First-principles data

## 2H-MoSe$_2$, Se-site As, under the most favorable growth conditions for the defect
r2SCAN+rVV10 with HSE06 band edges results
formation energy in the 0 charge state with the Fermi level at the valence band maximum: 0.97 eV
formation energy in the -1 charge state with the Fermi level at the valence band maximum: 1.05 eV

## Mg$_6$SSe$_5$ (C2/m), Mg-site Li, 8j site at (0.24, 0.34, 0.75), most favorable growth conditions for the defect
r2SCAN with HSE06 band edges results
remark: further charges may be stable
formation energy in the 0 charge state with the Fermi level at the valence band maximum: 0.97 eV
formation energy in the -1 charge state with the Fermi level at the valence band maximum: 1.09 eV

## S$_2$TeZn$_3$ (Cc), Te-site N, under the most favorable growth conditions for the defect
r2SCAN with HSE06 band edges results
formation energy in the 0 charge state with the Fermi level at the valence band maximum: 2.90 eV
formation energy in the -1 charge state with the Fermi level at the valence band maximum: 2.98 eV

## CdMg$_2$O$_4$Zn (I$\bar{4}$2m), H in an interstitial position, under the most favorable growth conditions for the defect
r2SCAN with HSE06 band edges results
formation energy in the +1 charge state with the Fermi level at the valence band maximum: -1.33 eV
formation energy in the 0 charge state with the Fermi level at the valence band maximum: 1.58 eV